DFT results

With PBEsol on HSE06 geometries, we obtain for a N-on-O antisite defect neighboring an O-on-N antisite defect in sinoite (Si₂N₂O) (charge state +1, total spin 1/2, approximate point group C1) a sum of N atomic spin populations of 0.96 electrons, a sum of O atomic spin populations of 0.03 electrons and a sum of Si atomic spin populations of 0.01 electrons.